DFT results

orthorhombic Ba2Pd5In4 intermetallic (Fmmm, orthorhombic) / r2SCAN / occupation n_5p per In atom: 2.2 / normalized first moment of the occupied In 5p projected density of states about EF: -2.62 eV
orthorhombic SrMg4Ni intermetallic (Pmma, orthorhombic) / r2SCAN / absorption cross section per particle volume (C_abs/V) for a small sphere immersed in water, 400 to 700 nm: 20 μm²/μm³ / absorption cross section per particle volume (C_abs/V) for a small sphere immersed in water, 700 to 1350 nm: 5.6 μm²/μm³